Formula, Space group, Case, Method, Result
orthorhombic In3Al2Sb5(100) surface, Imm2, t_film = 9.0 Å, DFT-PBEsol, electron affinity 4.0 eV
MoTlOCl4, -, "N on the O site in a sheet, 1/4 substitution", DFT-HSE06, ionization energy 7.3 eV